DFT results

rev-vdW-DF2 predicts that an ordered monolayer of the carboxylic acid C7H6O2 (R-COOH → RCOO* + ½ H2, R = phenyl) on bare Rh(111) (remark: this kind of calculation missed its lab check) has an optimal packing density among 3.22, 4.02 and 4.6 (lowest energy per molecule) of 4.02 molecules/nm².
BEEF-vdW on rev-vdW-DF2 geometries gives an ordered monolayer of the sulfonic acid C10H5F17O3S (R-SO3H → RSO3* + H*, R = 1H,1H,2H,2H-perfluorodecyl, H* on a surface anion) on bare α-Al2O3(1-102) (remark: this kind of calculation missed its lab check) an optimal packing density among 2.05, 2.74 and 3.08 (lowest energy per molecule) of 3.08 molecules/nm².
optB88-vdW on rev-vdW-DF2 geometries predicts that an ordered monolayer of the carboxylic acid C13H10O2 (R-COOH → RCOO* + ½ H2, R = biphenyl-4-yl) on pristine Ni(111) (remark: this kind of calculation missed its lab check) has an optimal packing density among 3.21, 3.85 and 4.81 (lowest energy per molecule) of 4.81 molecules/nm².
r2SCAN+rVV10 on rev-vdW-DF2 geometries predicts that an ordered monolayer of the amine C6H7N (R-NH2 → RNH2*, R = phenyl) on pristine Cu(100) (remark: this kind of calculation missed its lab check; at one density or more, not every molecule is bonded to the surface) has an optimal packing density among 3.94, 4.51 and 5.26 (lowest energy per molecule) of 3.94 molecules/nm².
rev-vdW-DF2 gives an ordered monolayer of the sulfonic acid C12H26O3S (R-SO3H → RSO3* + H*, R = dodecyl, H* on a surface anion) on bare rutile TiO2(110) (remark: this kind of calculation missed its lab check; sensitive to the slab's thickness; at one density or more, not every molecule is bonded to the surface; at one density or more, protons moved, so the layer isn't quite the equation's product) an optimal packing density among 2.61, 3.49 and 5.23 (lowest energy per molecule) of 2.61 molecules/nm².
r2SCAN+rVV10 on rev-vdW-DF2 geometries predicts that an ordered monolayer of the phosphonic acid C4H11O3P (R-PO(OH)2 → RPO3* + H2, R = butyl) on uncoated RuAl(110) substrate (remark: this kind of calculation missed its lab check; r2SCAN+rVV10's magnetism here may be an artefact; at one density or more, the molecules pull a cation off the surface, and may etch it) has a packing density with the lower energy per molecule (3.19 vs. 3.99) of 3.19 molecules/nm².
optB88-vdW on rev-vdW-DF2 geometries gives an ordered monolayer of the phosphonic acid C10H6F17O3P (R-PO(OH)2 → RPO3* + H2, R = 1H,1H,2H,2H-perfluorodecyl) on bare Ag(111) (remark: this kind of calculation missed its lab check) an optimal packing density among 2.32, 2.78 and 3.47 (lowest energy per molecule) of 3.47 molecules/nm².
optB88-vdW on rev-vdW-DF2 geometries gives an ordered monolayer of the sulfonic acid C12H26O3S (R-SO3H → RSO3* + H*, R = dodecyl, H* on a surface anion) on bare β-Ga2O3(010) (remark: this kind of calculation missed its lab check) an optimal packing density among 1.46, 2.91 and 4.37 (lowest energy per molecule) of 1.46 molecules/nm².
rev-vdW-DF2 gives an ordered monolayer of the aminosilane C22H49NSi (O-H* + R-SiMe2(NMe2) → O-SiMe2R* + HNMe2, R = octadecyl) on hydroxylated wurtzite ZnO(0001), with 5.6 bridging OH per nm² (remark: this kind of calculation missed its lab check; the polar slab has an unscreened field) a packing density with the lower energy per molecule (2.22 vs. 2.77) of 2.77 molecules/nm².
r2SCAN+rVV10 on rev-vdW-DF2 geometries predicts that an ordered monolayer of the thiol C11H25NS (R-SH → RS* + H*, R = 11-aminoundecyl, H* on a surface anion) on uncovered (110) surface of SnO₂ with the rutile structure (remark: this kind of calculation missed its lab check; sensitive to the slab's thickness) has an optimal packing density among 2.33, 3.11 and 4.66 (lowest energy per molecule) of 2.33 molecules/nm².
rev-vdW-DF2 predicts that an ordered monolayer of the carboxylic acid C13H10O2 (R-COOH → RCOO* + H*, R = biphenyl-4-yl, H* on a surface anion) on pristine m-HfO₂(001) (remark: this kind of calculation missed its lab check; at one density or more, includes a rearrangement of the surface) has a packing density with the lower energy per molecule (2.53 vs. 3.79) of 2.53 molecules/nm².
optB88-vdW on rev-vdW-DF2 geometries gives an ordered monolayer of the phosphonic acid C18H39O3P (R-PO(OH)2 → RPO3H* + ½ H2, R = octadecyl) on pristine Al(111) (remark: this kind of calculation missed its lab check) an optimal packing density among 3.63, 4.15 and 4.84 (lowest energy per molecule) of 3.63 molecules/nm².
optB88-vdW on rev-vdW-DF2 geometries predicts that an ordered monolayer of the phosphonic acid C12H27O3P (R-PO(OH)2 → RPO3* + H2, R = dodecyl) on uncoated NiAl(110) substrate (remark: this kind of calculation missed its lab check; at one density or more, the molecules pull a cation off the surface, and may etch it) has a packing density with the lower energy per molecule (3.46 vs. 4.33) of 3.46 molecules/nm².
BEEF-vdW on rev-vdW-DF2 geometries gives an ordered monolayer of the carboxylic acid C5H10O2 (R-COOH → RCOO* + H*, R = butyl, H* on a surface anion) on bare hexagonal La₂O₃(0001) (remark: this kind of calculation missed its lab check; at one density or more, includes a rearrangement of the surface) an optimal packing density among 2.99, 3.74 and 4.99 (lowest energy per molecule) of 2.99 molecules/nm².
rev-vdW-DF2 predicts that an ordered monolayer of the carboxylic acid C7HF5O2 (R-COOH → RCOO* + H*, R = pentafluorophenyl, H* on a surface anion) on pristine m-WO₃(001) (remark: this kind of calculation missed its lab check; at one density or more, protons moved, so the layer isn't quite the equation's product) has a packing density with the lower energy per molecule (1.84 vs. 3.69) of 1.84 molecules/nm².
r2SCAN+rVV10 on rev-vdW-DF2 geometries gives an ordered monolayer of the phosphonic acid C12H24F3O3P (R-PO(OH)2 → RPO3H* + ½ H2, R = 12,12,12-trifluorododecyl) on pristine Pt(111) (remark: this kind of calculation missed its lab check; at one density or more, includes a rearrangement of the surface) an optimal packing density among 3.75, 4.28 and 5 (lowest energy per molecule) of 5.00 molecules/nm².
optB88-vdW on rev-vdW-DF2 geometries predicts that an ordered monolayer of the carboxylic acid C12H24O3 (R-COOH → RCOO* + ½ H2, R = 11-hydroxyundecyl) on pristine Au(111) (remark: this kind of calculation missed its lab check; without the herringbone reconstruction) has an optimal packing density among 3.92, 4.58 and 5.49 (lowest energy per molecule) of 5.49 molecules/nm².
r2SCAN+rVV10 on rev-vdW-DF2 geometries predicts that an ordered monolayer of the carboxylic acid C13H26O2 (R-COOH → RCOO* + ½ H2, R = dodecyl) on uncoated ZrN(100) substrate (remark: this kind of calculation missed its lab check) has an optimal packing density among 3.18, 3.82 and 4.77 (lowest energy per molecule) of 3.82 molecules/nm².